DFT (PBEsol) run on WRhPt14 [P4/mmm], neutral Pt vacancy (site 2 of 5), 32-atom cell, from the pure elements finished: formation energy = 0.96 eV
DFT (PBEsol) run on AlIrMnNb [F4̄3m], (110)-oriented surface, 8.6 Å thick finished: surface energy = 2.52 J/m²
DFT (r2SCAN) run on NiO [R3̄m] finished: largest spin moment on one atom = 1.589 μB [measured: ordered moment = 2 μB (rhombohedral, for Ni, neutron diffraction)]
DFT (PBEsol) run on Ga₅Hf₂ [P4/mbm], (100)-oriented surface, 9.3 Å thick finished: density of states within about 0.2 eV of the Fermi level = 0.741 states/eV per atom
DFT (r2SCAN) run on Bi2S2Se [Immm] finished: hole mass (harmonic mean over directions) = 0.255 m_e, shear modulus (Hill average) = 11.67 GPa, Young's modulus (Hill average) = 32.06 GPa, Poisson's ratio (Hill average) = 0.373, longitudinal speed of sound in a polycrystal = 3.057 km/s, transverse speed of sound in a polycrystal = 1.374 km/s
r2SCAN+rVV10 run on BiSnCu [F4̄3m], neutral V_Cu, simulation box of 24 atoms finished: theoretical gap between filled and empty levels = 0.000 eV
PET-OMat-S+D3(BJ) (machine-learned potential) run on ZrHf₂SiC₄ [P3m1], Al_Si, substituted fraction x = 1/4 finished: substitution energy = -0.11 eV
BEEF-vdW run on Sc₃AsTe₃ [P2₁/m], Sb_As, substituted fraction x = 1/4 (remark: doubtful: it includes the strain energy of another functional's geometry) finished: substitution energy = 0.93 eV
DFT-LDA run on TaCo2Al5 [P2/m] finished: density of states within about 0.4 eV of the Fermi level = 0.626 states/eV per atom
HISS+SOC run on Hf₂S [P3̄m1], (112̄0)-oriented surface, 8.5 Å thick finished: density of states within about 0.2 eV of the Fermi level = 0.360 states/eV per atom
DFT (r2SCAN) run on Ru₂HfSi₂ [I4/mmm], (100)-oriented surface, 6.1 Å thick finished: density of states within about 0.2 eV of the Fermi level = 0.564 states/eV per atom
DFT-LDA run on Al₄Si₄TeSe₃ [Pm] finished: hole mass (harmonic mean over directions) = 0.359 m_e